First-principles data

PBEsol run on TiSi₂O₆ (C222), 2 GPa finished: unit-cell parameter a = 5.120 Å, b = 9.348 Å, cell length c = 5.795 Å, density = 2.395 g/cm^3, average nearest-neighbor distance = 1.635 Å, average distance from the Ti site to its 4 nearest neighbors = 1.792 Å
PBEsol run on TiSiC₂ (P3m1), ε_biax = -0.75% in the (0001) plane (remark: doubtful) finished: static dielectric constant κ = 23.3
PBEsol run on HfZrCN (R3m), -2.4% biaxial strain in the (0001) plane, other dimensions held finished: electronic DOS in a window of about ±0.2 eV centered on the Fermi energy = 0.236 states/eV per atom, mean Fermi speed = 8.664 10⁵ m/s, strain energy per atom = 29.50 meV/atom, ⟨σ_∥⟩ (tension positive) = -17.05 GPa
r2SCAN+D3(BJ) run on PbSiAs2 (R3m) finished: formation energy from the elements = 0.05 eV/atom
rev-vdW-DF2 run on platinum palladium sulfide PtPdS₄ (P2₁/c) finished: density = 6.078 g/cm^3, average nearest-neighbor distance = 2.194 Å, unit-cell parameter a = 7.730 Å, b = 5.470 Å, cell length c = 5.559 Å, angle between the a and c axes of the conventional cell = 92.54 degrees
PBEsol run on lead zirconium titanium oxide Pb₂ZrTiO₆ (Pmm2) (remark: without LO-TO splitting) finished: ω_max(Γ) = 714 cm-1
GFN1-xTB (tight binding) run on ordered WS₁.₂₅Se₀.₇₅ (Pm), ε_biax = +3% in the (001) plane (remark: doubtful: it relaxed to a cell whose proportions differ from the given one's by over 8%) finished: volume per atom = 18.6 Å³/atom
PBEsol run on ordered CdS₀.₅Se₀.₅ (P-6m2), ε_biax = +1.2% in the (0001) plane (remark: doubtful: the gap is so narrow that the bands may be crossed or inverted) finished: theoretical E_g = 0.08 eV
PBEsol run on GaIn₃Se₃S, 2D slab, -0.75% in-plane biaxial strain finished: minimum optical phonon frequency ω_min at the Γ point (imaginary modes negative) = 41.43 cm-1
PBEsol run on ordered Sn₁.₅Ge₁.₅N₄ (R3) finished: volume per atom = 13.2 Å³/atom
PBE run on Ta₃Ge₂Si₄ (C2), -1% axial strain in the [100] direction finished: electronic DOS in a window of about ±0.2 eV centered on the Fermi energy = 0.384 states/eV per atom, strain energy per atom = 1.527 meV/atom, longitudinal stress in uniaxial tension (+) or compression (−) = -3.191 GPa
PBE+D3(BJ) run on Bi₄O₄Cl₃Br (Amm2), ε_biax = -3% in the (001) plane finished: longest Cl–neighbour distance in the first coordination sphere = 4.055 Å, out-of-plane strain ε_⊥ for the (001) orientation = 4.825 %